Simulation summary

1. IrP2 (space group P21/c): DFT-HSE06 V/N 15.0 Å^3/atom
2. InS (space group #166), two-dimensional structure, 2L: rVV10 E$_{vac}$ − E$_{CBM}$ 5.20 eV
3. B$_{3}$N$_{2}$P (space group #21), neutral N$_\text{P}$, 24-atom supercell: DFT-r2SCAN computed widest DOS gap near the Fermi level E$_{F}$ 2.184 eV, computed energy gap between occupied and unoccupied states 2.184 eV
4. Fe3Ir, (100) film, about 8 Å thick ({0001} on the underlying hexagonal axes), with Co for the outermost Fe: DFT-r2SCAN (remark: doubtful) vacuum work function 5.06 eV
5. Au$_{3}$CuLa$_{2}$ (space group #25), neutral La$_\text{Au}$ (next to 3 Au), 24-site supercell, all Δμ = 0 relative to the elemental phases: PET-MAD-S 1.6 (machine-learned potential) formation energy E$_{f}$ 1.71 eV
6. Nb$_{2}$Si$_{2}$Ta (100) (space group #127), d$_{slab}$ = 13.4 Å: SOGGA N(E) within ~0.2 eV of E$_{F}$ 0.573 states/eV per atom
7. Ge$_{2}$Hf$_{2}$Ti (space group #127), neutral V$_\text{Hf}$, 30-atom supercell: DFT-HSE06 N(E) within ~0.4 eV of E$_{F}$ 0.566 states/eV per atom
8. Zr2NiAsP (space group P63/mmc), (11-20) surface, 3.8 Å film: HSE12 (remark: doubtful: it includes the strain energy of another functional's geometry) surface energy σ 1.71 J m-2
9. CdGa2GeO6 (space group C2/c), (001) surface, 7.9 Å film: vdW-DF2 E$_{vac}$ − E$_{CBM}$ 6.09 eV
10. Ba$_{2}$BiKO$_{5}$ (space group #71): r²SCAN+rVV10 CBM effective mass 0.74 m0
11. Ag$_{2}$Au$_{3}$ (110) (space group #139), d$_{slab}$ = 4.0 Å: DFT-PBEsol surface energy σ 1.20 J m-2
12. M-type LuTaO4 (space group C2/c), Ir substituting for Lu, 1 in 4: DFT-r2SCAN energy of substitution 10.55 eV
13. AlLiO$_{6}$Si$_{2}$ (001) (space group #15), d$_{slab}$ = 4.9 Å: DFT-HSE06 computed smallest valence-to-conduction band gap at the same k-point 4.508 eV
14. KN$_{3}$ (11$\bar{2}$0) (space group #166), d$_{slab}$ = 6.2 Å: optB88-vdW surface energy σ 0.29 J m-2
15. Pt$_{2}$Te$_{3}$ (space group #166), Sn$_\text{Pt}$ (next to 6 Te), 1 out of 16: DFT-r2SCAN length of lattice vector a 4.027 angstrom, unit-cell edge length c 54.62 angstrom, mean distance between the dopant and its 6 nearest neighbours 2.898 angstrom, change in cell volume per atom 3.138 %
16. Y2Ni2O7 (space group Fd-3m), P substituting for O (next to 2 Ni), 1 in 28: DFT-HSE06 computed widest DOS gap near the Fermi level E$_{F}$ 1.014 eV, computed energy gap between occupied and unoccupied states 1.014 eV, total spin moment per cell 5 μB, largest atomic spin magnetic moment 0.997 μB
17. marcasite-type CoSe$_{2}$, Ni$_\text{Co}$, 1 out of 8: DFT (LDA) N(E) within ~0.4 eV of E$_{F}$ 0.700 states/eV per atom
18. MgZn2HgSeTe3 (space group Pm): GAM CBM effective mass 0.07 m0
19. MgSe$_{7}$Zn$_{6}$ (space group #160), neutral V$_\text{Se}$ (site 6 of 7), 42-atom supercell: B1WC computed widest DOS gap near the Fermi level E$_{F}$ 2.256 eV, computed energy gap between occupied and unoccupied states 2.256 eV
20. Co$_{3}$O$_{6}$Rb, (010)-cut slab, slab thickness of about 13 Å, surface indexed in the ordered cell: DFT-PBEsol magnetization M 0.33 μB/atom
21. AuBa$_{2}$Zn$_{3}$ (space group #69), Cd$_\text{Au}$, 1 out of 4: DFT-PBEsol energy of substitution 0.89 eV
22. BaAuAl2Ge (space group I4mm), neutral Al-on-Au antisite, 25-atom cell, from the pure elements: DFT-HSE06 (remark: doubtful: it includes the strain energy of another functional's geometry) formation energy E$_{f}$ 1.20 eV
23. GeScSm (space group #139): MACE-MPA-0 (machine-learned potential) (remark: without LO-TO splitting) highest optical phonon frequency at Γ 204 cm⁻¹
24. Co$_{2}$Ge$_{3}$, (010)-cut slab, t ≈ 10 Å, outermost Ge atoms replaced with Si: DFT (LDA) computed bandgap 0.00 eV
25. Ca3LaGe2 (space group Pmc21), (110) surface, 8.5 Å film: DFT-HSE06 (remark: doubtful: it includes the strain energy of another functional's geometry) surface energy σ 0.84 J m-2
26. Pt5ZnAs (space group P4/mmm), neutral Zn-on-As antisite, 28-atom cell, from the pure elements: SevenNet-l3i5 (machine-learned potential) formation energy E$_{f}$ 0.45 eV
27. ZnInPO (space group Pmc21): DFT-PBEsol V/N 17.6 Å^3/atom
28. Ni2AuCu (space group P4mm), Pd substituting for Ni (12-fold site), 1 in 16: DFT-r2SCAN length of lattice vector a 2.772 angstrom, unit-cell edge length c 6.624 angstrom, mean distance between the dopant and its 12 nearest neighbours 2.606 angstrom, change in cell volume per atom 1.176 %
29. FH$_{3}$K$_{4}$ (100) (space group #139), d$_{slab}$ = 11.0 Å: DFT-PBEsol E$_{vac}$ − E$_{CBM}$ 0.71 eV
30. PRuY (space group #189), Co$_\text{Ru}$, 1 out of 9: DFT-PBEsol N(E) within ~0.4 eV of E$_{F}$ 0.389 states/eV per atom
31. Hf$_{3}$Pd$_{5}$ (space group #123), Zn$_\text{Pd}$ (site 2 of 3), 1 out of 20: r²SCAN+rVV10 N(E) within ~0.4 eV of E$_{F}$ 0.495 states/eV per atom
32. KNaLiRhH6 (space group F-43m): mBEEF formation energy referenced to the Fm$\bar{3}$m phases of Na$_{2}$LiRhH$_{6}$ and K$_{2}$LiRhH$_{6}$ 22.07 meV/atom